Computed values

| formula | space group | theory | calculated onset above band gap [eV] | onset of direct absorption at 10 per μm [eV] | direct absorption at 589 nm [per μm] | efficiency of an ideal solar cell 0.5 μm thick by direct absorption [%] |
|---|---|---|---|---|---|---|
| La3CuSiSe7 | P63 | r²SCAN+rVV10 shifted to the HSE06 gap | 0.51 | 3.12 | 0.00 | 7.4 |